| Formula | Symmetry | System | Functional | Remark | Result |
|---|---|---|---|---|---|
| TiSnBa₂O₆ | Amm2 | uniaxially strained by +0.5% along [001] | GGA-PBEsol | - | energy relative to the unstrained cell 0.196 meV/atom; uniaxial stress, positive in tension 0.967 GPa |
| TiZrSn₂O₆ | Pmm2 | constrained to the Pb₂ZrTiO₆ lattice | GGA-PBEsol | - | mean distance to the nearest neighbour 2.004 Å; mean distance from the Sn site to its 8 nearest neighbours 2.649 Å |
| ZnInSiN₃ | Cc | biaxial ε∥ = +2.4%, (001) plane | r²SCAN | - | calculated band gap 1.85 eV |
| Nb3Mo3PtAl | Pmm2 | -2.25% biaxial strain in the (100) plane | r²SCAN | - | calculated band gap 0.00 eV |
| pyrochlore Ti₂Lu₂O₇ | - | external pressure of 2 GPa | PET-MAD-S 1.6 (machine-learned potential) | - | volume 11.2 Å³ per atom |
| AuHgPb8 | C222 | +3% biaxial strain in the (010) plane, other dimensions held | vdW-DF-cx | - | calculated band gap 0.00 eV |
| AgAs₂ | Pa-3 | - | MACE-MPA-0 (machine-learned potential) | - | energy relative to the Pnnm structure 55.73 meV/atom |
| MoWSSe₃ | P3m1 | +3% shear deformation between [1-100] and [11-20] | GW (G₀W₀@LDA) | doubtful | calculated smallest direct gap 1.268 eV |